First-principles data

Q: What does DFT (PBEsol) give for Ti2In intermetallic [I4/mmm] (on the lattice of Ti2Cd)?
A: The average nearest-neighbor distance is 2.817 angstrom and the mean distance d_avg of the 12 nearest atoms from the In site is 2.974 angstrom.

Q: What does DFT (PBEsol) give for NaCl-type hafnium carbide (+3% uniaxial strain along [001], other dimensions held)?
A: The average nearest-neighbor distance is 2.303 angstrom, the minimum distance from C to its nearest neighbors is 2.303 angstrom and the largest C–ligand distance in the first coordination shell is 2.373 angstrom.